Simulation summary

N_O near the a-Al$_{2}$O$_{3}$/a-InGa$_{3}$Zn$_{2}$O$_{8}$ interface, 0.2 Å deep in a-InGa$_{3}$Zn$_{2}$O$_{8}$, measured from interface 1 by HSE06 (remark: one site in one model; a metastable level; the glass itself may hold the carrier; includes a wider rearrangement of the stack; this method missed its lab check) → transition level above valence band of amorphous InGa3Zn2O8 (+2/+1) 2.43 eV
O-site N complexed with added H near the boundary between amorphous Al$_{2}$O$_{3}$ and the (001) face of bixbyite In$_{2}$O$_{3}$, depth into In$_{2}$O$_{3}$ (bixbyite) from interface 1: 2.5 Å by r²SCAN (remark: one site in one model; includes a wider rearrangement of the stack; an unsure charge correction; the passivant doesn't stay bonded at the defect; a lower electronic state wasn't relaxed; its depth differs with its charge; not checked against measurements) → binding energy (positive if bound) relative to a free H atom (Fermi level at the VBM of bixbyite In2O3) 4.91 eV
I-doped wurtzite CdSe (P6₃mc) with I on 1.39% of the Se sites (2.4×10²⁰ cm⁻³), neutral dopants in a periodic supercell, lattice constants fixed at the undoped r2SCAN+rVV10 values, without SOC by TASK on r2SCAN geometries (remark: not checked against measurements) → number of free electrons per dopant 1
V_Al near the SiO$_{2}$/Al$_{0.25}$Ga$_{0.75}$N interface on the polar faces of Al$_{0.25}$Ga$_{0.75}$N, 0.6 Å into the Al0.25Ga0.75N from interface 1, the metal face, (0001), of Al0.25Ga0.75N against SiO2, at a site bonded to 3 N + 1 O by HSE06 (remark: one site in one model; this method missed its lab check) → transition level above valence band of amorphous SiO2 (-2/-3) 3.79 eV, transition level below conduction band of amorphous SiO2 (-2/-3) 3.68 eV
clean (110) surface of molybdenum, O atom (bonded to 3 Mo of the surface; one of 2 alike) of reacted SO2 (split into 2 × O (on Mo) and S (on Mo)), coverage = 0.89/nm2 by RPBE ΔSCF on r2SCAN+rVV10 geometries (remark: other products may be lower) → core-level O 1s binding energy (from the Fermi level, calibrated to one measured line) 530.26 eV
cubic GaAs [F$\bar{4}$3m, #216], Ga-site Ge impurity at the Lomer edge dislocation with As core, Burgers vector 1/2⟨110⟩, line along ⟨110⟩, glide plane (001), core structure: 5/7 ring, one defect per 16.0 Å of line by r²SCAN (remark: this method missed its lab check in Si; includes the potential of a charged line, which depends on the cell; the crystal between the cell's cores is strongly sheared) → binding energy to the dislocation (positive if they attract, Fermi level 0.24 eV above the valence band) 0.03 eV, binding energy to the dislocation (positive if they attract, Fermi level 0.37 eV above the valence band) 0.03 eV
gaseous Pd(MeCp)(allyl), name: (allyl)(methylcyclopentadienyl)palladium by G0W0@ωB97X-D3(BJ)//ωB97X-D3(BJ) (remark: not checked against measurements) → binding energy of occupied level 25 (counted from the highest, with levels of like energy grouped) 26.5 eV
rhombohedral GeTe [R3m, #160], polar rhombohedral structure, in compression along [0001], other stresses relaxed by r²SCAN (remark: past the first instability in r2SCAN) → volume change (at 20% compressive strain) -10.2 %, volume change (at 22% compressive strain) -10.8 %, volume change (at 24% compressive strain) -11.6 %, volume change (at 26% compressive strain) -12.5 %, volume change (at 28% compressive strain) -13.2 %, volume change (at 30% compressive strain) -14.0 %
rutile SnO2 [P42/mnm], Bi on Sn's site, in its lowest form at each charge by r²SCAN (remark: the supercell may bias an open shell's anisotropy; not checked against measurements) → slope of the formation energy with tensile biaxial strain in the (001) plane (charge 0) -112 meV/%, slope of the formation energy with tensile strain under uniaxial stress along [100] (charge 0) -22 meV/%
Pt on W's site in amorphous Ru46W28N26, mean over sites by RPBE on r2SCAN geometries (remark: not checked against measurements; a learned potential made the glass; only 2 sites gave a value; sites were chosen for an easy hop of the host's atom) → binding energy to a neighbouring W vacancy (positive if they attract) -0.04 eV, barrier to hop into a neighbouring W vacancy 1.21 eV, activation energy of the vacancy hop relative to W's own (barrier difference less binding) -0.06 eV
amorphous GaZnO_x (Ga/Zn = 1/2), Zn atom (bonded to 4 O; 3.60 Å from the defect) at interstitial H (charge +1; as a hydroxyl; nearest metals Ga at 2.2 Å, Ga at 2.4 Å, Zn at 2.5 Å, Zn at 2.7 Å and Zn at 2.9 Å) by LAK on r2SCAN geometries (remark: such values missed their lab check; a learned potential made the glass) → quadrupole coupling C_Q of ⁶⁷Zn 27.4 MHz
amorphous InGaZnO$_{4}$ with 6.9 OH/nm², band of the rock of CH3 bonded to C (mixed with the C-C stretch of CH3 bonded to C; the highest in wavenumber of 3 such; one mode per cell) at the reacting site before the step O-H* + O-SiH2(NHtBu)* → (O)2SiH2* + tBuNH2 (earlier: SiH2(NHtBu)2 binds at O-H and loses NHtBu as tBuNH2), in-plane cell area of 1.2 nm² by rev-vdW-DF2 (remark: not checked against measurements; one small patch, and a learned potential made the glass) → infrared intensity (per cell, field normal to the surface) 0.1 km/mol
AlAs [F-43m], under a constant hydrostatic tension of 2 GPa, in tension along [111], other stresses relaxed, stress and strain counted from the hydrostatic state by RPBE → true tensile stress (at 1% tensile strain) 1.10 GPa, true tensile stress (at 2.5% tensile strain) 2.70 GPa, true tensile stress (at 5% tensile strain) 5.12 GPa, true tensile stress (at 7.5% tensile strain) 7.15 GPa, true tensile stress (at 10% tensile strain) 8.68 GPa, true tensile stress (at 12.5% tensile strain) 9.62 GPa
hydrogen-covered AlN(0001), reaction AlCH3(g) + H* → AlH(CH3)* (insertion in a surface bond) at a surface Al atom, θ(H) = 3/4, in-plane cell area 1.00 nm² by transition-state theory on ωB97M-V//r2SCAN+rVV10 (remark: not checked against measurements) → log10 of the rate constant of crossing the barrier in s⁻¹ (from the adsorbed state, 1100 °C) 7.5, log10 of the rate constant of crossing the barrier in s⁻¹ (from the adsorbed state, 1350 °C) 8.4, log10 of the rate constant of crossing the barrier in s⁻¹ (from the adsorbed state, 1600 °C) 9.0
hydroxylated monoclinic ZrO2(001), with 7.5 bridging OH per nm², band of the bend of OH bonded to Mo and two Zr (mixed with the bend of OH bonded to two Zr; the higher in wavenumber of 2 such; one mode per cell) at the reacting site after the step O-H* + MoO2Cl2 → O-MoO2Cl* + HCl, 1.1 nm² cell by r2SCAN+rVV10 (remark: not checked against measurements; the product may have lower forms) → infrared intensity (per cell, field normal to the surface) 41 km/mol
amorphous In-Ga-Zn oxide (In:Ga:Zn = 1:2:1), Ga atom (neighbours O at 1.87, 1.88, 2.12 and 2.16 Å; H at 1.59 Å; nearest metal Zn at 3.00 Å; 1.59 Å from the defect) at an O vacancy holding one H (charge +1; as H on metal; the missing O was bonded to 1 In and 2 Ga; nearest metals Ga at 1.8 Å, In at 2.3 Å, Zn at 2.8 Å, Zn at 2.8 Å and Zn at 3.1 Å) by HSE06 ΔSCF on r2SCAN geometries (remark: not checked against measurements; a learned potential made the glass; without the cell's charged background, about 0.2 eV higher per unit of positive charge) → core-level Ga 2p binding-energy shift (relative to its element's mean in the defect-free film) -0.05 eV
Si on Hf's site near the interface of orthorhombic Hf0.5Zr0.5O2(100) on amorphous SiO2, 4.5 Å into the orthorhombic Hf0.5Zr0.5O2 from interface 1, at a site bonded to 7 O by HSE06 (remark: one site in one model; this method missed its lab check) → transition level above valence band of orthorhombic Hf0.5Zr0.5O2 (0/-2) 5.01 eV, transition level below conduction band of orthorhombic Hf0.5Zr0.5O2 (0/-2) 0.56 eV, transition level above valence band of amorphous SiO2 (0/-2) 5.64 eV, transition level below conduction band of amorphous SiO2 (0/-2) 1.83 eV
the first transition state in the aqueous cleavage of the Si-O bond of Si(OH)3-OB(OH)2 (a cluster model of borosilicate glass) by HF with H3PO4, 3 further explicit waters, etchant at 1 mol/L, its parts already together, associative path; at this point: Si-F forms and 2 H transfers by ωB97M-V/SMD//B3LYP-D4 → Si-O Wiberg bond order (bond to the leaving group) 0.70, intrinsic atomic orbital charge on the central Si 1.94 e, intrinsic atomic orbital charge on the leaving O -0.86 e, Si-F Wiberg bond order (forming bond) 0.18
dissociation of adsorbed Zr(C$_{2}$H$_{5}$)F$_{3}$ into Zr(C$_{2}$H$_{4}$)F$_{3}$* and H* on Al-terminated ZrAl$_{3}$(110) (D0₂₃ structure) by harmonic transition-state theory on rev-vdW-DF2 (remark: this method missed its lab check on barriers; the barrier may be too low, as DFT didn't follow the whole path) → log10 of the forward rate constant in s⁻¹ (200 °C) 7.9, log10 of the forward rate constant in s⁻¹ (300 °C) 8.8, log10 of the forward rate constant in s⁻¹ (400 °C) 9.4, log10 of the backward rate constant in s⁻¹ (300 °C, per site at unit coverages) 8.6
Ru(acac)2(CO)$_{2}$/H$_{2}$O thermal ALD process for Ru on Ru(10$\bar{1}$1), doses: 10 Pa for 2 s then 100 Pa for 10 s, with 5 s purges, acac: acetylacetonate by a mean-field microkinetic model on optB88-vdW//rev-vdW-DF2 (worse than guessing on published processes) (remark: this model missed its lab check; the precursor already loosens a ligand as it lands; the model has no sink for the precursor's carbon, so any that stays limits growth; no sign that the precursor is stable) → highest temperature of the ALD window (scanned from 50 to 400 °C) 400 °C
clean (110) surface of tungsten, N atom (bonded to 2 C and Hf, and to W of the surface) of intact adsorbed HfCp(NMe2)3, coverage = 0.88/nm2 by r2SCAN on r2SCAN+rVV10 geometries (remark: partly dissociated, with a bond stretched by over 18%) → Bader charge of N (ground state) -1.28 e, Bader charge of N (with the core hole, counting its charge) -1.21 e, adsorbate's gain of Bader electrons with the core hole (which overstates the charge transfer) 0.62
O$_{3}$ on the fully C–H terminated 4H-SiC(000$\bar{1}$) surface, 1.02 intact molecules per nm² by HSE06-D3//r2SCAN+rVV10 (remark: not checked against measurements; the program warned about an electronic state; the gap nearly closes, so it's sensitive to the cell and method) → adsorption energy (negative if bound) -0.22 eV
TiN(100) (clean surface), surface Ti atom (bonded to 5 N, and to C of the adsorbate; 0.1 Å below the adsorbate-free surface's top heavy atom; one of 2 alike) beside intact adsorbed CF, coverage = 0.86/nm2 by PBEsol ΔSCF on r2SCAN+rVV10 geometries (remark: its lab check passed, but had no case like this; its calibration, in a metal, may not carry over; at best metastable, as a reacted form is lower) → core-level Ti 2p3/2 binding energy (from the Fermi level, calibrated to one measured line) 454.80 eV
AlH(CH$_{3}$) on Al/Ni-terminated NiAl(110) with preadsorbed Cp (2.4 nm⁻²), in-plane cell area 1.64 nm² by r2SCAN+rVV10//rev-vdW-DF2 (remark: the same calculation in rev-vdW-DF2 missed its lab check on clean surfaces; the search may have missed a lower arrangement of the layer; the clean surface's cell may differ in width) → change in adsorption energy from the clean surface (positive if weaker) 0.01 eV